Task: estimate the r²SCAN+rVV10 result for orthorhombic SrB₂Se₆ (space group Cmce, orthorhombic).
Answer: energy separation ΔE to the next valence band 0.26 eV

Task: estimate the r²SCAN+rVV10 result for C4H16I4N2O2Sn (space group P21/c).
Answer: number of 2p electrons per nitrogen atom in filled states 3.5, centroid of the occupied N 2p PDOS (E_VBM = 0) -9.37 eV, number of 1s electrons per hydrogen atom in filled states 0.5, centroid of the occupied H 1s PDOS (E_VBM = 0) -7.29 eV, number of 5s electrons per tin atom in filled states 1.9 and centroid of the occupied Sn 5s PDOS (E_VBM = 0) -6.00 eV

Q: What does r2SCAN give for VFePt6 (space group P4/mmm)?
A: The mean atomic volume is 14.7 Å³ per atom.

Task: estimate the r²SCAN with spin–orbit coupling result for orthorhombic Y₂ZrS₅ (space group Pnma, orthorhombic).
Answer: bandgap (r2SCAN, SOC included) 1.56 eV

Task: estimate the r2SCAN result for hexagonal DyAuSn (space group P6₃mc, hexagonal).
Answer: E_f -0.92 eV atom⁻¹

Task: estimate the r2SCAN result for orthorhombic Y₂Rh₂Cu (space group Immm, orthorhombic).
Answer: lightness (L*) 76, a* (CIELAB colour) -1, yellowness (b*) -2 and chroma C* 2

Q: What does r2SCAN give for CsGaMo2O8 (space group P-3m1)?
A: The E above hull is 0.0 meV atom⁻¹, the cohesive energy is 5.31 eV atom⁻¹ and the mass per unit volume is 3.88 g/cm^3.

Q: What does r2SCAN give for hexagonal Pd₆Ga₂Sb (space group P6̄2m, hexagonal)?
A: The ratio of absorption cross-section to particle volume for a small sphere suspended in water at wavelengths of 400 to 700 nm is 18 μm²/μm³ and the ratio of absorption cross-section to particle volume for a small sphere suspended in water at wavelengths of 700 to 1350 nm is 6.8 μm²/μm³.